DFT results

diamond-cubic Ge in Fd-3m, Ca on Ge's site, charge -2, Ca relaxed off the site, like an interstitial beside a vacancy, no free-carrier scattering, 1e20 defects/cm³; PBEsol (partly with r2SCAN force constants) + T-matrix and Boltzmann transport (remark: the same calculation in r2SCAN missed its lab check on dopants that give free carriers; from a small supercell, whose images affect the defect strongly; the host's gap nearly or wholly closes in this functional; rough, as an atom is too loosely held to be harmonic; sensitive to a small gap between the defect's levels); lattice thermal conductivity at 300 K (free paths limited by boundaries to 20 nm): 4.54 W/(m K); lattice thermal conductivity at 300 K (free paths limited by boundaries to 100 nm): 6.99 W/(m K); lattice thermal conductivity at 300 K (free paths limited by boundaries to 1000 nm): 9.92 W/(m K)
corundum (Al2O3), Al vacancy, [defect] = 1×10²⁰ cm⁻³, q = -3, ignoring scattering from mobile carriers; r2SCAN + T-matrix and Boltzmann transport (remark: this method missed its lab check on dopants that give free carriers; the defect's scattering is probably a little low; the change in the bonds probably reaches beyond the atoms calculated; a lower structure may have been missed; this charge state may not be the stable one); lattice thermal conductivity at 300 K (perpendicular to c): 29.5 W/(m K); lattice thermal conductivity at 300 K (along c): 30.1 W/(m K)
rutile SnO2, point defect Zn_{Sn}, -2 charge state, 1 × 10²⁰ defects per cm³, excluding scattering by free carriers, isotropic average; r2SCAN + T-matrix and Boltzmann transport (remark: this method missed its lab check on dopants that give free carriers; the defect's scattering is probably a little low; the change in the bonds probably reaches beyond the atoms calculated); lattice thermal conductivity at 300 K (free paths limited by boundaries to 20 nm): 10.7 W/(m K); lattice thermal conductivity at 300 K (free paths limited by boundaries to 100 nm): 19.8 W/(m K); lattice thermal conductivity at 300 K (free paths limited by boundaries to 1000 nm): 30.9 W/(m K)
cubic BAs in F-43m, W on B's site, charge -1, W relaxed off the site, like an interstitial beside a vacancy, no free-carrier scattering, 1e20 defects/cm³; HSE06 (partly with r2SCAN force constants) + T-matrix and Boltzmann transport (remark: the same calculation in r2SCAN missed its lab check on dopants that give free carriers; rough, as its electronic state depends on the k-points; rough, as it relaxed to another structure than r2SCAN's; that move may be an artifact of one k-point); lattice thermal conductivity at 300 K (with only the defect's mass change): 126 W/(m K); lattice thermal conductivity at 300 K (with only the defect's force-constant change): 92.4 W/(m K)
β-Si3N4, point defect Au_{Si}, 1E20 defects/cm3 of charge -3, Au relaxes away from the ideal site, no phonon scattering by carriers, direction-averaged; HSE06 (partly with r2SCAN force constants) + T-matrix and Boltzmann transport (remark: the same calculation in r2SCAN missed its lab check on dopants that give free carriers; the defect's scattering is probably a little low; this method makes the pure crystal's conductivity far too high); lattice thermal conductivity at 300 K (free paths limited by boundaries to 20 nm): 14.7 W/(m K); lattice thermal conductivity at 300 K (free paths limited by boundaries to 100 nm): 23.9 W/(m K); lattice thermal conductivity at 300 K (free paths limited by boundaries to 1000 nm): 31.6 W/(m K)
β-Ga2O3 in C2/m, interstitial Fe, charge +1, 3 unpaired electrons, no free-carrier scattering, averaged over directions; PBEsol (partly with r2SCAN force constants) + T-matrix and Boltzmann transport (remark: the same calculation in r2SCAN missed its lab check on dopants that give free carriers; the defect's scattering is probably a little low; leaves out scattering by the defect's spin or reorientation; rough, as an atom is too loosely held to be harmonic); lattice thermal conductivity at 300 K (1e17 defects/cm³): 17.0 W/(m K); lattice thermal conductivity at 300 K (1e18 defects/cm³): 16.9 W/(m K); lattice thermal conductivity at 300 K (1e19 defects/cm³): 16.2 W/(m K); lattice thermal conductivity at 300 K (1e20 defects/cm³): 12.8 W/(m K); lattice thermal conductivity at 300 K (1e21 defects/cm³): 6.05 W/(m K)
Si, point defect Be_{Si}, [defect] = 1×10²⁰ cm⁻³, q = -2, ignoring scattering from mobile carriers; r2SCAN + T-matrix and Boltzmann transport (remark: this method missed its lab check on dopants that give free carriers); lattice thermal conductivity at 300 K (free paths limited by boundaries to 20 nm): 16.3 W/(m K); lattice thermal conductivity at 300 K (free paths limited by boundaries to 100 nm): 38.1 W/(m K); lattice thermal conductivity at 300 K (free paths limited by boundaries to 1000 nm): 73.1 W/(m K)
4H-SiC in #186, point defect Fe_{C}, neutral defect at the C k site of the 4H polytype, off-site Fe after relaxation (similar to a vacancy–interstitial pair), isotropic average; PBEsol (partly with r2SCAN force constants) + T-matrix and Boltzmann transport (remark: the same calculation in r2SCAN missed its lab check; rough, as it's largely extrapolated to long waves; from a small supercell, whose images affect the defect strongly); lattice thermal conductivity at 300 K (1e21 defects/cm³): 53.6 W/(m K)
ZnInGaO4 in #160, point defect Sb_{Ga}, ordered structure, neutral defect, directionally averaged; r2SCAN + T-matrix and Boltzmann transport (remark: this method missed its lab check; the real, disordered material conducts heat much less well; rough, as an atom is too loosely held to be harmonic); lattice thermal conductivity at 300 K (1e17 defects/cm³): 24.7 W/(m K); lattice thermal conductivity at 300 K (1e18 defects/cm³): 23.9 W/(m K); lattice thermal conductivity at 300 K (1e19 defects/cm³): 21.2 W/(m K); lattice thermal conductivity at 300 K (1e20 defects/cm³): 14.3 W/(m K); lattice thermal conductivity at 300 K (1e21 defects/cm³): 6.12 W/(m K)
zinc blende BP, point defect Si_{i}, [defect] = 1×10²⁰ cm⁻³, q = +2, ignoring scattering from mobile carriers; HSE06 (partly with r2SCAN force constants) + T-matrix and Boltzmann transport (remark: the same calculation in r2SCAN missed its lab check on dopants that give free carriers; from a small supercell, whose images affect the defect strongly; the force constants are rough); lattice thermal conductivity at 300 K (free paths limited by boundaries to 20 nm): 26.1 W/(m K); lattice thermal conductivity at 300 K (free paths limited by boundaries to 100 nm): 56.0 W/(m K); lattice thermal conductivity at 300 K (free paths limited by boundaries to 1000 nm): 105 W/(m K)
zinc-blende GeSi in F-43m, interstitial B, ordered model, charge +1, no free-carrier scattering, 1e20 defects/cm³; HSE06 (partly with r2SCAN force constants) + T-matrix and Boltzmann transport (remark: the same calculation in r2SCAN missed its lab check on dopants that give free carriers; from a small supercell, whose images affect the defect strongly; the real, disordered material conducts heat much less well); lattice thermal conductivity at 300 K (with only the defect's force-constant change, as if it had no mass): 84.7 W/(m K)
zinc-blende GaP in F-43m, interstitial Zn, charge +2, no free-carrier scattering; HSE06 (partly with r2SCAN force constants) + T-matrix and Boltzmann transport (remark: the same calculation in r2SCAN missed its lab check on dopants that give free carriers; the defect's scattering is probably a little low); lattice thermal conductivity at 300 K (1e17 defects/cm³): 113 W/(m K); lattice thermal conductivity at 300 K (1e18 defects/cm³): 108 W/(m K); lattice thermal conductivity at 300 K (1e19 defects/cm³): 82.7 W/(m K); lattice thermal conductivity at 300 K (1e20 defects/cm³): 41.7 W/(m K); lattice thermal conductivity at 300 K (1e21 defects/cm³): 18.3 W/(m K)
AlAs, point defect Ru_{Al}, [defect] = 1×10²⁰ cm⁻³, q = +1, ignoring scattering from mobile carriers; r2SCAN + T-matrix and Boltzmann transport (remark: this method missed its lab check on dopants that give free carriers; the defect's scattering is probably a little low); lattice thermal conductivity at 300 K (with only the defect's force-constant change): 75.3 W/(m K)
GaN, point defect Cr_{Ga}, isotropic average, +1 charge state, 2 unpaired spins, electron-phonon scattering not included; PBEsol (partly with r2SCAN force constants) + T-matrix and Boltzmann transport (remark: the same calculation in r2SCAN missed its lab check on dopants that give free carriers; the defect's scattering is probably a little low; leaves out scattering by the defect's spin or reorientation; the change in the bonds probably reaches beyond the atoms calculated; from a small supercell, whose images affect the defect strongly); lattice thermal conductivity at 300 K (1e17 defects/cm³): 224 W/(m K); lattice thermal conductivity at 300 K (1e18 defects/cm³): 224 W/(m K); lattice thermal conductivity at 300 K (1e19 defects/cm³): 217 W/(m K); lattice thermal conductivity at 300 K (1e20 defects/cm³): 176 W/(m K); lattice thermal conductivity at 300 K (1e21 defects/cm³): 97.4 W/(m K)
zinc-blende InP in F-43m, interstitial Cu, charge +1, no free-carrier scattering, 1e20 defects/cm³; r2SCAN + T-matrix and Boltzmann transport (remark: this method missed its lab check on dopants that give free carriers; the defect's scattering is probably a little low; rough, as an atom is too loosely held to be harmonic); lattice thermal conductivity at 300 K (free paths limited by boundaries to 20 nm): 3.90 W/(m K); lattice thermal conductivity at 300 K (free paths limited by boundaries to 100 nm): 8.43 W/(m K); lattice thermal conductivity at 300 K (free paths limited by boundaries to 1000 nm): 15.6 W/(m K)
diamond (C), point defect Nb_{C}, defect conc. 1E20/cm3, q = -1, 2 unpaired e⁻, excl. free-carrier scattering; HSE06 (partly with r2SCAN force constants) + T-matrix and Boltzmann transport (remark: the same calculation in r2SCAN missed its lab check on dopants that give free carriers; leaves out scattering by the defect's spin or reorientation; from a small supercell, whose images affect the defect strongly); lattice thermal conductivity at 300 K (with only the defect's mass change): 606 W/(m K); lattice thermal conductivity at 300 K (with only the defect's force-constant change): 713 W/(m K)
AlN, point defect H_{N}, off-site H (H_i-vacancy-like), q = -1, spin moment 1 μ_B per defect, n_def = 1×10²⁰ cm⁻³, carrier scattering not included; r2SCAN + T-matrix and Boltzmann transport (remark: this method missed its lab check on dopants that give free carriers; the defect's scattering is probably a little low; leaves out scattering by the defect's spin or reorientation; the change in the bonds probably reaches beyond the atoms calculated); lattice thermal conductivity at 300 K (perpendicular to c): 105 W/(m K); lattice thermal conductivity at 300 K (along c): 104 W/(m K)
GaAs, point defect Sb_{As}, 1 × 10²⁰ neutral defects per cubic centimeter; HSE06 (partly with r2SCAN force constants) + T-matrix and Boltzmann transport (remark: the same calculation in r2SCAN missed its lab check); lattice thermal conductivity at 300 K (free paths limited by boundaries to 20 nm): 6.70 W/(m K); lattice thermal conductivity at 300 K (free paths limited by boundaries to 100 nm): 14.5 W/(m K); lattice thermal conductivity at 300 K (free paths limited by boundaries to 1000 nm): 26.8 W/(m K)
c-BN, point defect Al_{B}, electrically neutral; PBEsol (partly with r2SCAN force constants) + T-matrix and Boltzmann transport (remark: the same calculation in r2SCAN missed its lab check); lattice thermal conductivity at 300 K (1e17 defects/cm³): 867 W/(m K); lattice thermal conductivity at 300 K (1e18 defects/cm³): 849 W/(m K); lattice thermal conductivity at 300 K (1e19 defects/cm³): 738 W/(m K); lattice thermal conductivity at 300 K (1e20 defects/cm³): 458 W/(m K); lattice thermal conductivity at 300 K (1e21 defects/cm³): 199 W/(m K)